Sn<sub>3</sub>C<sub>2</sub>Ge in #119, uniaxially strained by +1.5% along [110], zero transverse strain by RPBE → total energy per atom referenced to zero strain 1.810 meV atom⁻¹, uniaxial stress (tension positive) 1.792 GPa
wurtzite GaN in #186, uniaxially strained by +2.4% along [1-100], zero transverse strain by PBEsol → total energy per atom referenced to zero strain 6.564 meV atom⁻¹, uniaxial stress (tension positive) 7.889 GPa